| compound | case | theory | remark | result |
|---|---|---|---|---|
| gas-phase addition pathway from MoO2Cl2 + SiH4 to MoO(SiH3)(OH)Cl2 | - | ωB97M-V//ωB97X-D3(BJ) | not checked against measurements | ΔH_r(T = 298 K) 32.6 kJ/mol; molar Gibbs energy change on reaction at 100 °C and a pressure of 1 bar 82.6 kJ/mol; molar Gibbs energy change on reaction at 200 °C and a pressure of 1 bar 96.0 kJ/mol; molar Gibbs energy change on reaction at 300 °C and a pressure of 1 bar 109.2 kJ/mol; molar Gibbs energy change on reaction at 400 °C and a pressure of 1 bar 122.1 kJ/mol |
| gas-phase reaction TiCp2HMe → TiCp2 + CH4 | - | PBE0-D3(BJ) | not checked against measurements | 298 K reaction enthalpy -16.6 kJ/mol; reaction entropy change at 298 K, 1 bar 156 J/(mol K) |
| gas-phase abstraction WH2Cp2 + OH → WHCp2 + H2O | - | r2SCAN-D4//ωB97X-D3(BJ) | the same calculation in ωB97M-V missed its lab check on transition metals' reaction enthalpies; strong spin-orbit coupling is left out | ΔH_r(T = 298 K) -177.4 kJ/mol |
| gas-phase reaction Al(CH2CHCH2)(N(CH3)2)2 → Al(N(CH3)2) + CH3N(CH3)CH2CHCH2 | - | ωB97M-V//PBE0-D3(BJ) | not checked against measurements | ΔH_r(T = 298 K) 207.6 kJ/mol |
| gas-phase conversion of Ir(acac) into IrH(acac)(OH) by oxidative addition of H2O | acac: acetylacetonate | r2SCAN-D4//ωB97X-D3(BJ) | the same calculation in ωB97M-V missed its lab check on transition metals' reaction enthalpies | ΔH_r(T = 298 K) -190.7 kJ/mol |
| gas-phase reaction Ir(C2H4)2Cp → Ir(C2H4)2 + Cp | - | ωB97M(2)//PBE0-D3(BJ) | not checked against measurements; far from the other functionals | ΔH_r(T = 298 K) 399.6 kJ/mol |
| the gas-phase reaction Cu(P(CH3)3)Cp → CuCp + P(CH3)3 | - | ωB97M-V//PBE0-D3(BJ) | not checked against measurements; unsure, as CCSD(T) disagrees | ΔH_r(T = 298 K) 205.5 kJ/mol |
| gas-phase reaction Sb(NEt2)3 + NH3 → Sb(NH2)(NEt2)2 + HNEt2 | - | PBE0-D3(BJ) | not checked against measurements | 298 K reaction enthalpy 0.8 kJ/mol; reaction entropy change at 298 K, 1 bar 41 J/(mol K) |
| the gas-phase protolysis WF6 + (CH3)3CNH2 → W((CH3)3CNH)F5 + HF | - | PBE0-D3(BJ)//ωB97X-D3(BJ) | the same calculation in ωB97M-V missed its lab check on transition metals' reaction enthalpies | ΔH_r(T = 298 K) 26.5 kJ/mol |
| gas-phase reaction Si(CH3)3(N(CH3)2) → Si(CH3)3(NCH3) + CH3 | - | PBE0-D3(BJ) | - | ΔH_r(T = 298 K) 341.4 kJ/mol; ΔS at 298 K and 1 bar 186 J/(mol K) |
| protonolysis reaction NbBr5(g) + CH3OH(g) → Nb(CH3O)Br4(g) + HBr(g) | - | PBE0-D3(BJ)//ωB97X-D3(BJ) | the same calculation in ωB97M-V missed its lab check on transition metals' reaction enthalpies | ΔH_r(T = 298 K) -33.5 kJ/mol |
| gas-phase reaction CH3CHCH2 → CH2CH + CH3 | - | r2SCAN-D4//PBE0-D3(BJ) | not checked against measurements | ΔH_r(T = 298 K) 390.2 kJ/mol |
| gas-phase oxidative addition NbCp(CO)3 + NH3 → NbH(NH2)Cp(CO)3 | - | PBE0-D3(BJ)//ωB97X-D3(BJ) | the same calculation in ωB97M-V missed its lab check on transition metals' reaction enthalpies | ΔH_r(T = 298 K) -27.0 kJ/mol |
| the gas-phase reaction ZnCl2 + H2O → ZnCl(OH) + HCl | - | CCSD(T)//PBE0-D3(BJ) | not checked against measurements | 298 K reaction enthalpy 82.2 kJ/mol |
| gas-phase reaction Sc(NMe2)3 + NH3 → Sc(NH2)(NMe2)2 + HNMe2 | - | CCSD(T)//PBE0-D3(BJ) | not checked against measurements | 298 K reaction enthalpy 1.4 kJ/mol |
| gas-phase ligand exchange Pt(MeCp)(CH3)3 + AlCl3 → Pt(MeCp)(CH3)2Cl + Al(CH3)Cl2 | - | PW6B95-D3(BJ)//ωB97X-D3(BJ) | not checked against measurements | ΔH_r(T = 298 K) 59.9 kJ/mol |
| gas-phase protolysis MoO2Br2 + CH3CH(CH3)OH → MoO2(CH3CH(CH3)O)Br + HBr | - | ωB97M-V//ωB97X-D3(BJ) | this method missed its lab check on transition metals' reaction enthalpies | ΔH_r(T = 298 K) -2.7 kJ/mol; molar Gibbs energy change on reaction at 100 °C and a pressure of 1 bar 8.2 kJ/mol; molar Gibbs energy change on reaction at 200 °C and a pressure of 1 bar 11.7 kJ/mol; molar Gibbs energy change on reaction at 300 °C and a pressure of 1 bar 15.1 kJ/mol; molar Gibbs energy change on reaction at 400 °C and a pressure of 1 bar 18.6 kJ/mol |
| the gas-phase reaction Sn(NMe2)4 + HF → SnF(NMe2)3 + HNMe2 | - | ωB97M(2)//PBE0-D3(BJ) | not checked against measurements | 298 K reaction enthalpy -63.8 kJ/mol |
| the gas-phase reaction P(NHMe)3 → PH(NHMe)2 + HN=CH2 | - | PBE0-D3(BJ) | not checked against measurements | 298 K reaction enthalpy 138.8 kJ/mol; reaction entropy change at 298 K, 1 bar 161 J/(mol K) |
| exchange reaction MoOCl3(g) + BH3(g) → MoH(O)Cl2(g) + BH2Cl(g) | - | PBE0-D3(BJ)//ωB97X-D3(BJ) | not checked against measurements | ΔH_r(T = 298 K) -12.6 kJ/mol |
| the gas-phase reaction Ti(NEt2)4 → TiH(NEt2)3 + EtN=CHMe | - | PBE0-D3(BJ) | not checked against measurements | 298 K reaction enthalpy 167.7 kJ/mol; reaction entropy change at 298 K, 1 bar 198 J/(mol K) |
| the gas-phase reaction cyclo[CH(CH2CH3)CH2CH2CH2CH2CH2] → cyclo[C(CHCH3)CH2CH2CH2CH2CH2] + H2 | - | ωB97M(2)//PBE0-D3(BJ) | not checked against measurements | ΔH_r(T = 298 K) 120.3 kJ/mol |
| gas-phase reaction Si(OiPr)4 + H2S → Si(OiPr)3(SH) + iPrOH | - | ωB97M-V//PBE0-D3(BJ) | not checked against measurements | 298 K reaction enthalpy 62.0 kJ/mol; reaction Gibbs energy, Δ_rG, at T = 298 K and p = 1 bar 48 kJ/mol; reaction Gibbs energy, Δ_rG, at T = 500 K and p = 1 bar 37 kJ/mol; reaction Gibbs energy, Δ_rG, at T = 700 K and p = 1 bar 25 kJ/mol |
| gas-phase reaction SiI3OCH(CH3)2 → CH3CHCH2 + SiI3OH | - | rev-vdW-DF2//PBE0-D3(BJ) | not checked against measurements | ΔH_r(T = 298 K) 70.6 kJ/mol |